With r2SCAN, we obtain for IrCo2 (P-6m2) (remark: not the ground state; doubtful) a formation energy of 0.03 eV/atom.